## YLa2Sb2 (P4/mbm, #127), Si_Sb center, 1 out of 16
r2SCAN+SOC results
density of states within about 0.4 eV of the Fermi level: 0.799 states/eV per atom

## BaO2F (R3m, #160), S_O center (4-fold site), 1 out of 16
AM05 results
density of states within about 0.4 eV of the Fermi level: 0.637 states/eV per atom

## Pd2PtCo3 (100) surface (C2/m, #12), 16.4 Å thick film
HSE12s results
density of states within about 0.2 eV of the Fermi level: 0.312 states/eV per atom
spin polarisation near the Fermi level: -16.02 %
largest spin moment on one atom: 2.606 μB

## Ga7InAsP7 (Pm, #6), far configuration
HSE06 results
lattice constant a: 7.848 Å
lattice constant b: 7.851 Å
lattice constant c: 11.08 Å
shortest distance between the two As atoms: 6.702 Å

## Pt7Cr (Fm-3m, #225), Fe_Cr center, 1 out of 4
HSE03 results
density of states within about 0.4 eV of the Fermi level: 0.796 states/eV per atom
spin polarisation near the Fermi level: -4.61 %
net spin moment of the cell: 25.23 μB
largest spin moment on one atom: 3.871 μB

## ZnCd2SeTe2 (P3m1, #156), Sb_Te center (site 3 of 4), 1 out of 16
PBEsol results
substitution energy: 1.29 eV

## MgSc2Br6 (C2/m), neutral Sc interstitial, 27-atom cell, from the pure elements
rVV10 results
defect formation energy: 1.63 eV

## InAl2P2Sb (I-4m2)
PBEsol results
transverse speed of sound in a polycrystal: 2.973 km/s
elastic Debye temperature: 338.1 K

## SnPb2S3 (100) surface (Immm, #71), 4.1 Å thick film
TASK results
calculated smallest direct gap: 2.700 eV

## Co4Fe, (0001)-cut slab, slab thickness ca. 8 Å, Miller indices {111} in the underlying cubic lattice, Pt substitution at the outermost Co positions
rev-vdW-DF2+SOC results
work function: 5.07 eV

## Pd4LaCa3 (P4/mmm, #123), Sr_La center, 1 out of 4
PBEsol results
density of states within about 0.4 eV of the Fermi level: 0.356 states/eV per atom

## AlGa3N3P (R3m, #160)
r2SCAN+SOC results
calculated widest gap near the Fermi level: 0.427 eV
calculated gap between filled and empty levels: 0.427 eV

## thallium(I) phosphate (P63, #173), Sb_P center, 1 out of 4
r²SCAN results
substitution energy: 5.10 eV

## In3Ti5 (Cmmm, #65), Sn_In center (next to 4 In and 8 Ti), 1 out of 12
WC results
remark: doubtful: it includes the strain energy of another functional's geometry
substitution energy: -0.26 eV

## GaMg (Cmcm, #63), Pb_Mg center, 1 out of 12
SevenNet-l3i5 (machine-learned potential) results
substitution energy: 0.63 eV

## PdLaSb2, (100)-cut slab, ≈9-Å-thick layer
PBEsol results
work function: 3.78 eV

## IrRhNi2Al4 (R-3m), (11-20) surface, 10.4 Å film
PBEsol results
density of states within about 0.2 eV of the Fermi level: 0.425 states/eV per atom

## Al2CuAg2 (11-20) surface (R3m, #160), 8.6 Å thick film
WC results
work function: 3.96 eV

## Ti3TaC2N2 (R-3m), Nb substituting for Ta, 1 in 4
BLYP results
density of states within about 0.4 eV of the Fermi level: 0.391 states/eV per atom

## SnPb4SSe4 (11-20) surface (R3m, #160), 6.4 Å thick film
PBEsol results
electron affinity: 3.99 eV

## LaGa6 (P4/nbm), (101) surface, 4.7 Å film
PBEsol results
mean distance to the nearest neighbour: 2.560 Å
distance between the film's outermost nuclei: 3.763 Å
shortest distance between two atoms: 2.432 Å

## HgMgTe2 (11-20) surface (P3m1, #156), 9.2 Å thick film
r²SCAN results
electron affinity: 3.91 eV

## Bi4AuPd (P21/c, #14)
r²SCAN results
density of states within about 0.4 eV of the Fermi level: 0.451 states/eV per atom

## Ni4CaO8 (R-3m, #166), P_O center (site 2 of 2), with 12.5% phosphorus
HSE06 results
net spin moment of the cell: 1 μB